[vdW-DF-cx] monoclinic Sn2 Y1 Zr1 (Pm, No. 6): volume = 25 Å³ per atom
[HISS] orthorhombic Ca1 Ga4 La1 (Imm2, No. 44) (remark: without LO-TO splitting): top optical phonon = 214 cm⁻¹
[PET-MAD-S 1.6 (machine-learned potential)] trigonal Bi1 F6 Hg1 Rb1 (P312, No. 149) (remark: without LO-TO splitting): top optical phonon = 412 cm⁻¹
[HSE06+D3] rhombohedral Br1 H1 Te1 Zr1 (R3m, No. 160): volume = 21 Å³ per atom